First-principles data

According to r²SCAN, Ba$_{2}$Ge [Pnma] has a volumetric mass density of 4.92 g/cm³, a decomposition energy (negative if stable) of -66 meV/atom and a cohesion energy of 3.29 eV atom⁻¹.
According to GGA-PBEsol, a La$_{3}$MgN(211) slab [Pm$\bar{3}$m] has an E$_{surf}$ of 1.0 J/m^2.
According to r²SCAN, LiIr$_{3}$ [Imm2] has an E$_{form}$ of -0.2 eV atom⁻¹.
According to r²SCAN, wolframite-type scandium niobate has a particle elongation (Gibbs–Wulff construction) of 1.22, a flatness of the Wulff polyhedron of 1.204, a dominant facet family's share of the equilibrium crystal shape (ECS) area of 23 %, an area-weighted mean surface energy from the Wulff construction of 1.16 J/m^2, a formation energy ΔE$_{f}$ for a 5 nm crystallite of -3.252 eV atom⁻¹ and a sphericity of the Wulff shape of 0.93.